Calculated properties

Ta2Nb2Fe (I4/mmm) by HISS → theoretical band gap Eg 0.00 eV
RbKS (P4/nmm) by r²SCAN → reciprocal of the direction-averaged inverse hole effective mass 1.928 m₀
rhombohedral GeSi6C7 (No. 160), on the lattice of SnSi6C7 by TASK → theoretical band gap Eg 2.35 eV
hexagonal KAlSi (No. 187) by PBEsol+D3(BJ) → average volume per atom 26.6 A^3/atom
monoclinic Zn2Sn2As3Sb (No. 5) by r²SCAN (remark: without LO-TO splitting) → highest optical phonon frequency at Γ 231 cm⁻¹
Sn5Ge2Si3 (Imm2), -0.8% biaxial strain in the (100) plane by r²SCAN → average volume per atom 27.4 A^3/atom
monoclinic Sr2CdO2Br2 (No. 12) by r²SCAN+D3(BJ) → average volume per atom 22.8 A^3/atom
trigonal GaAl2N3 (No. 164), +2% uniaxial strain along [11-20] by r²SCAN → a-axis length 2.902 angstrom, unit cell dimension c 7.098 angstrom, theoretical density 5.252 g/cc, mean nearest-neighbour distance 2.021 angstrom, shortest Ga–neighbor distance in the first coordination shell 2.067 angstrom, maximum distance from Ga to its first-shell neighbors 2.111 angstrom